With TASK, we obtain for HfZrTaS6 [R3] a density of electronic states g(E) within roughly 0.2 eV on either side of the Fermi level of 0.380 states/eV per atom.
With WC, we obtain for Ca5Au4Al [P4/mmm] a density of electronic states g(E) within roughly 0.2 eV on either side of the Fermi level of 0.677 states/eV per atom.
Calculations on CeRu2As2 [I4/mmm] (+1% biaxial strain in the (001) plane) with DFT-LDA yield a density of electronic states g(E) within roughly 0.2 eV on either side of the Fermi level of 1.482 states/eV per atom, a spin polarisation near the Fermi level of 41.26 % and a max. atomic spin moment ms of 0.390 Bohr magnetons.
With r2SCAN meta-GGA, we obtain for V4O5 [I4/m] a density of electronic states g(E) within roughly 0.2 eV on either side of the Fermi level of 0.458 states/eV per atom, a spin polarisation near the Fermi level of 92.97 % and a max. atomic spin moment ms of 2.264 Bohr magnetons.
With DFT-LDA, we obtain for ZrNbMn2Ge2 [P4mm] (on the lattice of ZrNbV2Ge2) a density of electronic states g(E) within roughly 0.2 eV on either side of the Fermi level of 0.678 states/eV per atom, a spin polarisation near the Fermi level of 15.45 % and a max. atomic spin moment ms of 2.103 Bohr magnetons.
Calculations on V4Nb5 [I4/mmm] with DFT (PBEsol) yield a density of electronic states g(E) within roughly 0.2 eV on either side of the Fermi level of 1.503 states/eV per atom.
With revTPSS, we obtain for Sc2FeAl4Sn2 [I4/mmm] a density of electronic states g(E) within roughly 0.2 eV on either side of the Fermi level of 0.334 states/eV per atom.
Calculations on AuAg4 [I4/m] with DFT-LDA yield a density of electronic states g(E) within roughly 0.2 eV on either side of the Fermi level of 0.267 states/eV per atom, an isotropic shear modulus μ (Hill approximation) of 40.29 GPa, a Young's modulus (Voigt–Reuss–Hill average) of 111.4 GPa, an elastic constant C11 of 203.8 GPa, an elastic constant C12 of 130.3 GPa and an elastic constant C13 of 142.9 GPa.
With DFT-LDA, we obtain for ScIrFeB2 [I-4m2] a density of electronic states g(E) within roughly 0.2 eV on either side of the Fermi level of 0.788 states/eV per atom, a spin polarisation near the Fermi level of -43.86 % and a max. atomic spin moment ms of 1.542 Bohr magnetons.
Calculations on Fe5Ga [P4/mmm] with r²SCAN+SOC yield a density of electronic states g(E) within roughly 0.2 eV on either side of the Fermi level of 0.639 states/eV per atom, a max. atomic spin moment ms of 2.839 Bohr magnetons and a max. abs. orbital moment on a single atom of 0.048 Bohr magnetons.
With DFT (PBEsol), we obtain for Ba2Mg4GaSn3 [P-4m2] a density of electronic states g(E) within roughly 0.2 eV on either side of the Fermi level of 0.377 states/eV per atom.
With r2SCAN meta-GGA, we obtain for Cr2NbWN4 [P3m1] (+0.8% biaxial strain in the (0001) plane) a density of electronic states g(E) within roughly 0.2 eV on either side of the Fermi level of 0.377 states/eV per atom and a mean biaxial stress (tension positive) of 4.044 GPa.
With rev-vdW-DF2, we obtain for HfVS4 [C2/m] (on the lattice of HfSnS4) a density of electronic states g(E) within roughly 0.2 eV on either side of the Fermi level of 0.736 states/eV per atom, a spin polarisation near the Fermi level of 91.85 % and a max. atomic spin moment ms of 1.170 Bohr magnetons.
With DFT (PBEsol), we obtain for manganese(III) sulfide (Mn2S3) [R-3c] (at 6 GPa) a density of electronic states g(E) within roughly 0.2 eV on either side of the Fermi level of 0.643 states/eV per atom and a max. atomic spin moment ms of 1.760 Bohr magnetons.
Calculations on ScMn2B6 [Immm] (on the lattice of YMn2B6) with LAK yield a density of electronic states g(E) within roughly 0.2 eV on either side of the Fermi level of 0.301 states/eV per atom, a spin polarisation near the Fermi level of -3.55 % and a max. atomic spin moment ms of 2.306 Bohr magnetons.
With r2SCAN meta-GGA, we obtain for InAl2NSb2 [Cm] a density of electronic states g(E) within roughly 0.2 eV on either side of the Fermi level of 0.241 states/eV per atom.
With r2SCAN meta-GGA, we obtain for MgScIn6 [P4/mmm] a density of electronic states g(E) within roughly 0.2 eV on either side of the Fermi level of 0.544 states/eV per atom.
With rSCAN, we obtain for δ-Al3Ni2 (+0.75% shear strain between [1-100] and [0001]) a density of electronic states g(E) within roughly 0.2 eV on either side of the Fermi level of 0.240 states/eV per atom.
Calculations on MnRu3Ga4 [P4/mmm] (on the lattice of MnFe3Ga4) with r2SCAN meta-GGA yield a density of electronic states g(E) within roughly 0.2 eV on either side of the Fermi level of 0.542 states/eV per atom, a spin polarisation near the Fermi level of 0.10 % and a max. atomic spin moment ms of 2.494 Bohr magnetons.
With r2SCAN meta-GGA, we obtain for NbGe [Immm] (-1.5% uniaxial strain along [100]) a density of electronic states g(E) within roughly 0.2 eV on either side of the Fermi level of 0.271 states/eV per atom, a Fermi velocity averaged over the Fermi surface of 3.442 10⁵ m/s, an E_strain of 2.056 meV atom⁻¹ and an applied uniaxial stress (σ > 0 for tension) of -2.259 GPa.
With r2SCAN meta-GGA, we obtain for Mn2Pt [P-3m1] (at 20 GPa) a density of electronic states g(E) within roughly 0.2 eV on either side of the Fermi level of 0.680 states/eV per atom, a spin polarisation near the Fermi level of -61.08 % and a max. atomic spin moment ms of 3.725 Bohr magnetons.
Calculations on BaTiP2 [R-3m] with rev-vdW-DF2 yield a density of electronic states g(E) within roughly 0.2 eV on either side of the Fermi level of 0.278 states/eV per atom and a Fermi velocity averaged over the Fermi surface of 4.770 10⁵ m/s.
Calculations on ZrHf2Al4 [I4/mmm] with AM05 yield a density of electronic states g(E) within roughly 0.2 eV on either side of the Fermi level of 0.582 states/eV per atom.
With PBEsol+SOC, we obtain for FePSe4 [C2/m] a density of electronic states g(E) within roughly 0.2 eV on either side of the Fermi level of 0.441 states/eV per atom, a max. atomic spin moment ms of 1.026 Bohr magnetons and a max. abs. orbital moment on a single atom of 0.044 Bohr magnetons.
With HSE06 hybrid DFT, we obtain for V3Co2Pt [P4/mmm] (on the lattice of V3Rh2Pt) a density of electronic states g(E) within roughly 0.2 eV on either side of the Fermi level of 0.843 states/eV per atom, an isotropic shear modulus μ (Hill approximation) of 51.37 GPa, a Young's modulus (Voigt–Reuss–Hill average) of 139.5 GPa, an elastic constant C11 of 286.2 GPa, an elastic constant C12 of 118.9 GPa and an elastic constant C13 of 92.70 GPa.
With DFT-LDA, we obtain for Ga3SbAs4 [P3m1] (on the lattice of Ga3AlAs4) a density of electronic states g(E) within roughly 0.2 eV on either side of the Fermi level of 0.341 states/eV per atom.
With DFT (PBEsol), we obtain for CsMg2Cu2As3 [Pmmm] (at 0.5 GPa) a density of electronic states g(E) within roughly 0.2 eV on either side of the Fermi level of 0.444 states/eV per atom.
With DFT-LDA, we obtain for MnFe [Cmme] a density of electronic states g(E) within roughly 0.2 eV on either side of the Fermi level of 1.459 states/eV per atom, a Fermi velocity averaged over the Fermi surface of 2.422 10⁵ m/s, a spin polarisation near the Fermi level of 36.96 % and a max. atomic spin moment ms of 2.149 Bohr magnetons.
Calculations on Cs2LiVI6 [P-3m1] (+3% uniaxial strain along [0001], other dimensions held) with DFT (PBEsol) yield a density of electronic states g(E) within roughly 0.2 eV on either side of the Fermi level of 0.679 states/eV per atom, a spin polarisation near the Fermi level of 100 %, a max. atomic spin moment ms of 1.871 Bohr magnetons, an E_strain of 2.311 meV atom⁻¹ and an applied uniaxial stress (σ > 0 for tension) of 0.605 GPa.
Calculations on Mg2HfZrRh2Ga2 [P-4m2] with revTPSS yield a density of electronic states g(E) within roughly 0.2 eV on either side of the Fermi level of 0.540 states/eV per atom.
Calculations on cubic perovskite BaNbO3 [Pm-3m] with DFT-LDA yield a density of electronic states g(E) within roughly 0.2 eV on either side of the Fermi level of 0.234 states/eV per atom.
Calculations on SrMoPO2 [P4/mmm] (at 4 GPa) with MS2 yield a density of electronic states g(E) within roughly 0.2 eV on either side of the Fermi level of 0.304 states/eV per atom.